First-principles data

PBEsol predicts that the band of the symmetric C-H stretch of CH3 bonded to O (3 modes per cell) at the reacting site before the step O-Hf(OMe)3* + H2S → O-Hf(OMe)2(SH)* + MeOH (earlier: Hf(OMe)4 monomer binds at O-H and loses OMe as MeOH) on alpha-cristobalite SiO₂ (101) surface carrying 4.9 × 10¹⁴ single silanols/cm² (1.6 nm² cell) has a mean bond distance of the stretching bonds of 1.106 angstrom.